Calculated properties

CeCl2Rb2S2 (I4/mmm) / r2SCAN+rVV10 shifted to the HSE06 gap / static refractive index n(0): 2.11 / ε_inf: 4.43 / index of refraction at 589 nm: 2.10 / long-wavelength birefringence: 0.450 / optical anisotropy Δn (589 nm): 0.344 / absorption threshold for vertical transitions at α = 1 μm⁻¹: 1.57 eV